At the DFT-r2SCAN level, glassy Co$_{81}$Hf$_{10}$Ta$_{9}$ (remark: a learned potential made the glass) shows a density of 10.92 g/cm³, a mean coordination of 12.6, a mean bond length of 2.606 Å and a formation energy of -0.00569 eV/atom.

According to DFT-r2SCAN, Si$_{72}$N$_{5}$H$_{23}$ glass (mass density 2.195 g cm⁻³) (remark: a learned potential made the glass) has a static dielectric constant of 13.2.

According to r2SCAN+D3, As$_{24}$Ge$_{16}$Te$_{60}$ glass (remark: a learned potential made the glass) has a formation energy of 0.0850 eV/atom.

At the r2SCAN with HSE06's shift level, 73.4HfO$_{2}$-15.8La$_{2}$O$_{3}$-10.8Al$_{2}$O$_{3}$ glass (mol%) (remark: a learned potential made the glass) shows a calculated Tauc gap of 5.59 eV and a refractive index at 633 nm of 2.000.

At the r2SCAN+rVV10 level, amorphous Hf62Zr25Si13 oxynitride with 14% N (remark: a learned potential made the glass) shows a density of 7.752 g/cm³, a Young's modulus of 146 GPa, a mean coordination of the cations of 5.97, a mean bond length of 2.085 Å and a formation energy of -3.29 eV/atom.

According to r2SCAN with HSE06's shift, Sb$_{34}$Ge$_{28}$Te$_{38}$ glass (remark: a learned potential made the glass) has a refractive index at 1550 nm of 5.272.

At the DFT-r2SCAN level, 39.9Nb$_{2}$O$_{5}$-60.1TiO$_{2}$ glass (mol%) (remark: a learned potential made the glass) shows a static dielectric constant of 27.6.

At the DFT-r2SCAN level, 37In$_{2}$O$_{3}$·35.6SnO$_{2}$·27.4ZnO glass (remark: a learned potential made the glass) shows a static dielectric constant of 15.6.

According to r2SCAN with HSE06's shift, Si$_{33}$Sb$_{20}$Te$_{32}$Se$_{15}$ glass (remark: a learned potential made the glass; this method failed a lab check: Tauc gap, between like materials) has a calculated Tauc gap of 1.07 eV.

At the r2SCAN+rVV10 level, Ge$_{32}$Sb$_{27}$Se$_{41}$ glass (remark: a learned potential made the glass) shows a density of 5.171 g/cm³, a Young's modulus of 29.7 GPa, a mean coordination of 2.94, a mean bond length of 2.582 Å and a formation energy of -0.0683 eV/atom.

According to DFT-r2SCAN, amorphous In30Mg30Sn24W16 oxide (remark: a learned potential made the glass) has a static dielectric constant of 14.8.

At the r2SCAN+rVV10 level, 85.2In$_{2}$O$_{3}$·14.8WO$_{3}$ glass (remark: a learned potential made the glass) shows a density of 7.019 g/cm³, a Young's modulus of 107 GPa, a mean coordination of the cations of 5.71, a mean bond length of 2.143 Å and a formation energy of -1.85 eV/atom.

According to r2SCAN+rVV10, 71.2HfO$_{2}$-24.1ZrO$_{2}$-4.7Al$_{2}$O$_{3}$ glass (mol%) (remark: a learned potential made the glass) has a density of 8.020 g/cm³, a Young's modulus of 146 GPa, a mean coordination of the cations of 6.27, a mean bond length of 2.096 Å and a formation energy of -3.67 eV/atom.

According to DFT-r2SCAN, 71.6HfO$_{2}$-17.9ZrO$_{2}$-5.3Al$_{2}$O$_{3}$-5.3SiO$_{2}$ glass (mol%) (remark: a learned potential made the glass) has a static dielectric constant of 18.5.

According to r2SCAN+rVV10, amorphous Si79C16O5 at 2.410 g/cm³ (remark: a learned potential made the glass) has a Young's modulus of 136 GPa, a mean bond length of 2.191 Å, a formation energy of 0.0509 eV/atom and a pressure of -3.2 GPa.

At the r2SCAN with HSE06's shift level, 66ZrO$_{2}$-27SiO$_{2}$-7MgO glass (mol%) (remark: a learned potential made the glass) shows a calculated Tauc gap of 5.28 eV and a refractive index at 633 nm of 1.999.

According to r2SCAN with HSE06's shift, amorphous Sb59Te23Se18 (remark: a learned potential made the glass) has a refractive index at 1550 nm of 5.356.

According to r2SCAN+rVV10, Ge$_{32}$Sb$_{27}$Te$_{27}$Se$_{14}$ glass (remark: a learned potential made the glass) has a density of 5.559 g/cm³, a Young's modulus of 30.4 GPa, a mean coordination of 3.01, a mean bond length of 2.689 Å and a formation energy of 0.0238 eV/atom.

At the r2SCAN with HSE06's shift level, 68.1HfO$_{2}$-23.8MgO-8.1Al$_{2}$O$_{3}$ glass (mol%) (remark: a learned potential made the glass) shows a calculated Tauc gap of 5.70 eV and a refractive index at 633 nm of 1.992.

According to DFT-r2SCAN, 58HfO$_{2}$·42SiO$_{2}$ glass (remark: a learned potential made the glass) has a static dielectric constant of 10.9.

At the r2SCAN with HSE06's shift level, Ge$_{28}$Si$_{20}$Te$_{30}$Se$_{22}$ glass (remark: a learned potential made the glass) shows a refractive index at 1550 nm of 3.397.

According to r2SCAN+rVV10, amorphous Al41Hf36Si23 oxide (remark: a learned potential made the glass) has a density of 5.568 g/cm³, a Young's modulus of 126 GPa, a mean coordination of the cations of 5.06, a mean bond length of 1.913 Å and a formation energy of -3.32 eV/atom.

At the DFT-r2SCAN level, As$_{35}$Ge$_{9}$S$_{56}$ glass (remark: a learned potential made the glass) shows a static dielectric constant of 8.09.

According to r2SCAN+rVV10, amorphous Zn64Ga14Si14Sn8 oxide (remark: a learned potential made the glass) has a density of 5.157 g/cm³, a Young's modulus of 99.5 GPa, a mean coordination of the cations of 4.42, a mean bond length of 1.939 Å and a formation energy of -1.92 eV/atom.